Computed values

We ran r²SCAN on an O atom (bonded to 1 In and 3 Zn; 2.98 Å from the defect) at an O vacancy holding one H (charge +1; as H on metal; the missing O was bonded to 1 In and 3 Zn; nearest metals Zn at 1.9 Å, Zn at 1.9 Å, In at 2.4 Å, Zn at 2.8 Å and In at 3.0 Å) in amorphous indium-zinc oxide (1:2 In:Zn) (remark: such values missed their lab check; a learned potential made the glass; includes a lasting rearrangement of the glass) and found that its ¹⁷O C_Q is -2.05 MHz and its asymmetry η_Q of the quadrupole coupling tensor is 0.67.
We ran HSE06 on r2SCAN geometries on an O atom (bonded to 3 In and 1 Zn; 3.08 Å from the defect) at interstitial H (charge -1; as a hydroxyl; nearest metals Zn at 2.4 Å, Zn at 2.5 Å, Zn at 2.7 Å, Zn at 2.8 Å and In at 2.8 Å) in amorphous indium-zinc oxide (1:5 In:Zn) (remark: such values missed their lab check; a learned potential made the glass; it may ionize in a larger cell; metals trap two of the electrons, and in HSE06 such forms are almost never as stable as charge +1; includes a lasting rearrangement of the glass) and found that its ¹⁷O C_Q is -2.53 MHz.
We ran LAK on r2SCAN geometries on an O atom (bonded to 1 In, 1 Ga and 2 Zn; to 1 Ga and 2 Zn without the defect; 3.28 Å from the defect) at an O vacancy with one H 2.5 Å away (charge -1; as H on metal; the missing O was bonded to 1 Ga and 2 Zn; the metals nearest to the vacant site are Zn at 1.3 Å, Ga at 1.7 Å, Ga at 2.8 Å, Zn at 2.9 Å and Zn at 3.4 Å) in amorphous In-Ga-Zn oxide (In:Ga:Zn = 1:3:6) (remark: such values missed their lab check; a learned potential made the glass; metals trap two of the electrons, and in HSE06 such forms are almost never as stable as charge +1) and found that its ¹⁷O C_Q is 1.91 MHz.
We ran LAK on r2SCAN geometries on an O atom (bonded to 3 Ga; 3.27 Å from the defect) at an O vacancy holding one H (charge +1; as H on metal; the missing O was bonded to 1 In and 2 Ga; nearest metals Ga at 1.7 Å, Ga at 1.8 Å, In at 2.6 Å, Ga at 3.3 Å and In at 3.7 Å) in amorphous indium-gallium oxide (1:5 In:Ga) (remark: such values missed their lab check; a learned potential made the glass) and found that its ¹⁷O C_Q is 5.19 MHz.
We ran LAK on r2SCAN geometries on an O atom (bonded to 2 In and 1 Ga; 2.94 Å from the defect) at interstitial H (charge -1; as a hydroxyl; nearest metals Ga at 2.1 Å, Ga at 2.3 Å, In at 2.4 Å, Zn at 2.7 Å and Zn at 3.2 Å) in amorphous 2:3:1 indium-gallium-zinc oxide (remark: such values missed their lab check; a learned potential made the glass; the structure isn't a minimum in HSE06; metals trap two of the electrons, and in HSE06 such forms are almost never as stable as charge +1) and found that its ¹⁷O C_Q is 4.14 MHz.
When an O atom (neighbours Ga at 1.79 Å (which has 3 O), Zn at 1.92 Å (4 O), In at 2.22 Å (6 O); 2.28 Å from the defect) at an O vacancy holding one H (charge +1; as H on metal; the missing O was bonded to 1 In, 1 Ga and 1 Zn; nearest metals Ga at 1.9 Å, In at 2.1 Å, Zn at 2.2 Å, Ga at 3.5 Å and Zn at 3.6 Å) in amorphous 1:4:1 indium-gallium-zinc oxide is calculated with r²SCAN (remark: such values missed their lab check; a learned potential made the glass), the ¹⁷O C_Q is 5.44 MHz and the asymmetry η_Q of the quadrupole coupling tensor is 0.50.
We ran r²SCAN on an O atom (bonded to 2 Ga and 1 Zn; 3.98 Å from the defect) at interstitial H (charge -1; as H on metal; nearest metals Zn at 1.7 Å, Ga at 1.7 Å, Zn at 2.5 Å, Ga at 2.9 Å and Ga at 3.1 Å) in amorphous Ga-Zn oxide (Ga:Zn = 5:1) (remark: such values missed their lab check; a learned potential made the glass; usually not the lowest form at this charge) and found that its ¹⁷O C_Q is 6.12 MHz and its asymmetry η_Q of the quadrupole coupling tensor is 0.71.
We ran r²SCAN on an O atom (bonded to 2 Ga and 1 Zn; 3.09 Å from the defect) at an O vacancy (charge 0; the missing O was bonded to 3 Ga; nearest metals Ga at 1.4 Å, Ga at 1.9 Å, Ga at 2.7 Å, Zn at 3.2 Å and Ga at 3.5 Å) in amorphous Ga-Zn oxide (Ga:Zn = 2:1) (remark: such values missed their lab check; a learned potential made the glass) and found that its ¹⁷O C_Q is 5.05 MHz and its asymmetry η_Q of the quadrupole coupling tensor is 0.73.
When an O atom (bonded to 1 In and 3 Ga at 1.85 to 2.46 Å) in amorphous indium-gallium oxide (1:2 In:Ga) (quenched, defect-free, sample ID 5) is calculated with HSE06 on r2SCAN geometries (remark: such values missed their lab check; a learned potential made the glass; the sign means little, as η is near 1), the ¹⁷O C_Q is -4.33 MHz.
We ran LAK on r2SCAN geometries on an O atom (bonded to 1 In, 1 Ga and 2 Zn; 3.73 Å from the defect) at interstitial H (charge -1; as a hydroxyl; nearest metals In at 2.3 Å, In at 2.5 Å, Zn at 2.5 Å, Zn at 2.6 Å and Zn at 2.7 Å) in amorphous 2:1:3 indium-gallium-zinc oxide (remark: such values missed their lab check; a learned potential made the glass; metals trap two of the electrons, and in HSE06 such forms are almost never as stable as charge +1; the sign means little, as η is near 1) and found that its ¹⁷O C_Q is -2.22 MHz.
When an O atom (bonded to 1 In, 1 Ga and 2 Zn at 1.97 to 2.14 Å) in amorphous 3:1:1 indium-gallium-zinc oxide (quenched, defect-free, sample ID 7) is calculated with r²SCAN (remark: such values missed their lab check; a learned potential made the glass), the ¹⁷O C_Q is -1.81 MHz and the asymmetry η_Q of the quadrupole coupling tensor is 0.65.
We ran HSE06 on r2SCAN geometries on an O atom (bonded to 3 Ga; to 2 Ga without the defect; 3.02 Å from the defect) at interstitial H (charge +1; as a hydroxyl; nearest metals Ga at 2.4 Å, Ga at 2.5 Å, Ga at 2.8 Å, Ga at 3.0 Å and Ga at 3.1 Å) in amorphous Ga2O3 (remark: such values missed their lab check; a learned potential made the glass; includes a lasting rearrangement of the glass) and found that its ¹⁷O C_Q is 5.97 MHz.
We ran HSE06 on r2SCAN geometries on an O atom (bonded to 1 In and 2 Ga; to 2 Ga without the defect; 3.12 Å from the defect) at an O vacancy (charge +2; the missing O was bonded to 1 In and 2 Zn; nearest metals Zn at 2.0 Å, In at 2.0 Å, Zn at 2.1 Å, Ga at 3.5 Å and In at 3.7 Å) in amorphous 1:2:1 indium-gallium-zinc oxide (remark: such values missed their lab check; a learned potential made the glass; includes a lasting rearrangement of the glass) and found that its ¹⁷O C_Q is 4.79 MHz.
We ran LAK on r2SCAN geometries on an O atom (bonded to 2 Ga and 2 Zn; 3.75 Å from the defect) at an O vacancy (charge +2; the missing O was bonded to 4 Zn; nearest metals Zn at 2.4 Å, Zn at 2.5 Å, Zn at 2.7 Å, Zn at 2.8 Å and Zn at 3.2 Å) in amorphous gallium-zinc oxide (1:2 Ga:Zn) (remark: such values missed their lab check; a learned potential made the glass) and found that its ¹⁷O C_Q is 3.35 MHz.
When an O atom (bonded to 2 Ga and 1 Zn at 1.83 to 1.99 Å) in amorphous gallium-zinc oxide (1:1 Ga:Zn) (quenched, defect-free, sample ID 5) is calculated with r²SCAN (remark: such values missed their lab check; a learned potential made the glass), the ¹⁷O C_Q is 4.66 MHz and the asymmetry η_Q of the quadrupole coupling tensor is 0.43.
We ran HSE06 on r2SCAN geometries on an O atom (bonded to 1 In and 2 Ga at 1.80 to 2.13 Å) in amorphous indium-gallium oxide (2:1 In:Ga) (quenched, defect-free, sample ID 6) (remark: such values missed their lab check; a learned potential made the glass) and found that its ¹⁷O C_Q is 6.19 MHz.